Calculated properties

Calculations on a neutral indium vacancy defect (VIn) (site 6 of 6) in In6Al2P7Sb (R3m, rhombohedral) (48 atoms/cell) with hybrid DFT (HSE06) (remark: doubtful: the run may have ended in a false, metastable or unconverged electronic or spin state) yield a calculated highest occupied to lowest unoccupied eigenvalue gap of 0.000 eV, a M_tot per cell of 1 Bohr magnetons and a max. atomic spin moment ms of 0.511 Bohr magnetons.
With GAM, we obtain for Cd2Hg5Te7 (I-4m2, tetragonal) a calculated highest occupied to lowest unoccupied eigenvalue gap of 0.000 eV.
Calculations on rhenium incorporated on the ruthenium sublattice (ReRu) in Na4RuH6 (R-3c, rhombohedral) (substitution level 1/4) with DD-PBE0 yield a calculated highest occupied to lowest unoccupied eigenvalue gap of 2.659 eV, a M_tot per cell of 1 Bohr magnetons and a max. atomic spin moment ms of 0.944 Bohr magnetons.
With DFT (PBEsol), we obtain for Cd substituting for Ag in Ag2GeS2Te (Imm2) (25% Cd) a calculated highest occupied to lowest unoccupied eigenvalue gap of 0.000 eV.
Calculations on Cd5ZnS5Te (P3m1, trigonal) with AM05 yield a calculated highest occupied to lowest unoccupied eigenvalue gap of 0.000 eV.
With DFT (r2SCAN), we obtain for a neutral Cd vacancy (site 1 of 2) in CdSnSe2 (P-1) (24-atom cell) a calculated highest occupied to lowest unoccupied eigenvalue gap of 0.000 eV.
Calculations on a neutral selenium self-interstitial (Se(i)) in Cd5Hg3S4Se4 (R3m, rhombohedral) (48 atoms/cell) with DFT (LDA) yield a calculated highest occupied to lowest unoccupied eigenvalue gap of 0.161 eV.
With evGW@r2SCAN, we obtain for vanadium incorporated on the silicon sublattice in Cu2SiS3 (Cmc21, orthorhombic) (substitution level 1/6) a calculated highest occupied to lowest unoccupied eigenvalue gap of 1.184 eV.
Calculations on phosphorus incorporated on the selenium sublattice (PSe) (6-fold site) in Ca2Al2Se5 (P-3m1, trigonal) (substitution level 1/20) with DD-r2SCANH yield a calculated highest occupied to lowest unoccupied eigenvalue gap of 0.000 eV.
Calculations on Tl2SnTe5 (Fmmm) with SOGGA yield a calculated highest occupied to lowest unoccupied eigenvalue gap of 0.017 eV.
With PBE0, we obtain for As substituting for O (next to 1 Ga and 1 Ta) in Ba4GaTaO8 (Cmmm) (1 in 24) a calculated highest occupied to lowest unoccupied eigenvalue gap of 2.182 eV, a M_tot per cell of 1 Bohr magnetons and a max. atomic spin moment ms of 0.354 Bohr magnetons.
With hybrid DFT (HSE06), we obtain for lithium incorporated on the tin sublattice (LiSn) in rock-salt SnSe (Fm-3m, cubic) (substitution level 1/16) a calculated highest occupied to lowest unoccupied eigenvalue gap of 0.000 eV.
Calculations on Ga6AsSb5 (C2, monoclinic) with DFT (PBEsol) yield a calculated highest occupied to lowest unoccupied eigenvalue gap of 0.021 eV.
With hybrid DFT (HSE06), we obtain for a neutral oxygen interstitial (O(i)) in BaPtTe (P63/mmc, hexagonal) (24 atoms/cell) a calculated highest occupied to lowest unoccupied eigenvalue gap of 0.000 eV.
With hybrid DFT (HSE06), we obtain for gallium incorporated on the zinc sublattice (GaZn) in BaLa2ZnO5 (I4/mcm, tetragonal) (substitution level 1/4) a calculated highest occupied to lowest unoccupied eigenvalue gap of 0.000 eV.
Calculations on a neutral boron vacancy defect (VB) (site 1 of 2) in Cd3B2O6 (P-1, triclinic) (44 atoms/cell) with PBEsol+D3 yield a calculated highest occupied to lowest unoccupied eigenvalue gap of 0.280 eV.
With DFT (PBEsol), we obtain for a neutral aluminum vacancy defect (VAl) (site 2 of 3) in In3GaAl3As7 (Imm2, orthorhombic) (28 atoms/cell) a calculated highest occupied to lowest unoccupied eigenvalue gap of 0.000 eV.
With DFT (r2SCAN), we obtain for arsenic incorporated on the carbon sublattice (AsC) in MgCN2 (R-3m, rhombohedral) (substitution level 1/8) a calculated highest occupied to lowest unoccupied eigenvalue gap of 0.795 eV.
Calculations on niobium incorporated on the tellurium sublattice (NbTe) in Ba2CuTeO6 (I4/mmm, tetragonal) (substitution level 1/4) with hybrid DFT (HSE06) yield a calculated highest occupied to lowest unoccupied eigenvalue gap of 0.000 eV, a M_tot per cell of 5 Bohr magnetons and a max. atomic spin moment ms of 0.896 Bohr magnetons.
Calculations on arsenic incorporated on the sulfur sublattice (AsS) (site 3 of 4) in Hf3PtS8 (C2/m, monoclinic) (substitution level 1/24) with B3LYP yield a calculated highest occupied to lowest unoccupied eigenvalue gap of 1.133 eV, a M_tot per cell of 1 Bohr magnetons and a max. atomic spin moment ms of 0.399 Bohr magnetons.
With r2SCAN+rVV10, we obtain for manganese incorporated on the copper sublattice (MnCu) in stannite Cu2CdSnS4 (I-42m, tetragonal) (substitution level 1/8) (remark: doubtful: the moment doesn't fit the electron count, so bands are partly filled on this k-mesh) a calculated highest occupied to lowest unoccupied eigenvalue gap of 0.000 eV.
With vdW-DF3-opt2, we obtain for a neutral aluminum self-interstitial (Al(i)) in Ga6AlAs4Sb3 (P1, triclinic) (28 atoms/cell) a calculated highest occupied to lowest unoccupied eigenvalue gap of 0.000 eV.
With EV93, we obtain for iron incorporated on the molybdenum sublattice (FeMo) in alpha-MoO3 (Pnma, orthorhombic) (Fe doping level: 12.5%) a calculated highest occupied to lowest unoccupied eigenvalue gap of 0.487 eV.
With DFT (PBEsol), we obtain for a neutral phosphorus vacancy defect (VP) (site 5 of 5) in GaAl5P5As (P3m1, trigonal) (48 atoms/cell) (remark: doubtful: the moment doesn't fit the electron count, so bands are partly filled on this k-mesh) a calculated highest occupied to lowest unoccupied eigenvalue gap of 0.000 eV.
Calculations on Pb3Sn2S2Se3 (R3m, rhombohedral) with optB86b-vdW yield a calculated highest occupied to lowest unoccupied eigenvalue gap of 0.176 eV.
Calculations on arsenic incorporated on the oxygen sublattice (AsO) (5-fold site) in Cs3ReO4 (Imm2, orthorhombic) (As doping level: 6.25%) with hybrid DFT (HSE06) yield a calculated highest occupied to lowest unoccupied eigenvalue gap of 1.349 eV and a M_tot per cell of 1 Bohr magnetons.
Calculations on neutral silicon on the lithium site (SiLi) in Li2SrSiO4 (I-42m, tetragonal) (32 atoms/cell) with DFT (PBEsol) yield a calculated highest occupied to lowest unoccupied eigenvalue gap of 0.871 eV.
With r2SCANh, we obtain for cadmium incorporated on the gallium sublattice (CdGa) (site 1 of 4) in InGa4NAs4 (R3m, rhombohedral) (substitution level 1/16) a calculated highest occupied to lowest unoccupied eigenvalue gap of 0.000 eV.
With DFT (PBEsol), we obtain for gallium incorporated on the tin sublattice (GaSn) (next to 3 S and 3 Se) in SnGe2SSe2 (P3m1, trigonal) (Ga doping level: 25%) (remark: doubtful: it relaxed to a cell whose proportions differ from the given one's by over 8%) a calculated highest occupied to lowest unoccupied eigenvalue gap of 0.000 eV.
Calculations on CuSnBi (F-43m) with WC yield a calculated highest occupied to lowest unoccupied eigenvalue gap of 0.000 eV.
Calculations on a neutral silicon vacancy defect (VSi) (site 2 of 6) in Si8CGe7 (Pmm2, orthorhombic) (32 atoms/cell) with hybrid DFT (HSE06) yield a calculated highest occupied to lowest unoccupied eigenvalue gap of 0.000 eV.
Calculations on neutral arsenic on the gallium site (AsGa) (site 1 of 4) in Ga7As6Sb (Imm2, orthorhombic) (28 atoms/cell) with DFT (PBEsol) yield a calculated highest occupied to lowest unoccupied eigenvalue gap of 0.000 eV.